Computed values

With r²SCAN+rVV10, we obtain for trigonal BiAs2Te3 (space group P-3m1) a net magnetic moment μ of 0.00 μB/atom. Calculations on trigonal La2CaC (space group P-3m1) with DFT-PBEsol yield a net magnetic moment μ of 0.00 μB/atom. With hybrid DFT (HSE06), we obtain for orthorhombic Al6Ba5O14 (space group Cmc21) a net magnetic moment μ of 0.00 μB/atom. Calculations on tetragonal InAg5Mg4 (space group P4/mmm) with DFT (r2SCAN) yield a net magnetic moment μ of 0.00 μB/atom. With DFT (r2SCAN), we obtain for AgZnGaS3 (space group Cm) a net magnetic moment μ of 0.00 μB/atom. With DFT (r2SCAN), we obtain for monoclinic SrKBAs2O8 (space group Cc) a net magnetic moment μ of 0.00 μB/atom. Calculations on Ni5Cu6 (space group C2/m) with DFT (r2SCAN) (remark: the magnetic order is undecided) yield a net magnetic moment μ of 0.17 μB/atom. With DFT (r2SCAN), we obtain for tetragonal HfY4N5 (space group I4) a net magnetic moment μ of 0.00 μB/atom. Calculations on orthorhombic CdPt2Sr2 (space group Immm) with r²SCAN+rVV10 yield a net magnetic moment μ of 0.00 μB/atom. Calculations on monoclinic CaTeO3 (calcium tellurite) (space group P21) with hybrid DFT (HSE06) yield a net magnetic moment μ of 0.00 μB/atom. With DFT (r2SCAN), we obtain for Fe4Pd5 (space group I4/mmm) a net magnetic moment μ of 1.60 μB/atom. Calculations on tetragonal Li6WN4 (lithium nitridotungstate) (space group P42/nmc) with HSE06+D3 yield a net magnetic moment μ of 0.00 μB/atom. With r²SCAN+rVV10, we obtain for monoclinic CuY4Te8 (space group Pc) a net magnetic moment μ of 0.00 μB/atom. With DFT (r2SCAN), we obtain for Fe7Ir (space group Im-3m) a net magnetic moment μ of 2.50 μB/atom. With r²SCAN+rVV10, we obtain for Mo2Co3Si (space group P63/mmc) (remark: the magnetic order is undecided) a net magnetic moment μ of 0.09 μB/atom. With DFT (r2SCAN), we obtain for orthorhombic Ag4BaGe2 (space group Cmmm) a net magnetic moment μ of 0.00 μB/atom. With DFT (r2SCAN), we obtain for orthorhombic Pd4Yb3Ge4 (space group Immm) (remark: the magnetic order is undecided) a net magnetic moment μ of 0.06 μB/atom. Calculations on rhombohedral GaCoFe3 (space group R-3m) with DFT (r2SCAN) yield a net magnetic moment μ of 1.84 μB/atom. Calculations on monoclinic Sn2In3Ba (space group C2/m) with r²SCAN+rVV10 yield a net magnetic moment μ of 0.00 μB/atom. Calculations on Cu3TaTeSe2S (space group Cm) with hybrid DFT (HSE06) yield a net magnetic moment μ of 0.00 μB/atom. Calculations on fcc Y (space group Fm-3m) with DFT (r2SCAN) yield a net magnetic moment μ of 0.00 μB/atom. With DFT (r2SCAN), we obtain for ZrAuGa (space group P-6m2) a net magnetic moment μ of 0.00 μB/atom. With r²SCAN+U, we obtain for tetragonal Re3Ni34O40 (space group I4/mmm) a net magnetic moment μ of 0.04 μB/atom. Calculations on cubic RhNbSb (space group F-43m) with DFT (r2SCAN) yield a net magnetic moment μ of 0.33 μB/atom.